First-principles data

Q: What does PBEsol give for CaCdCu4O6 (space group P21/m)?
A: The formation energy from the elements is -1.07 eV/atom.

Q: What does HSE06 give for trigonal SrTaSbO$_6$ (space group P312)?
A: The effective mass of electrons is 0.58 m₀.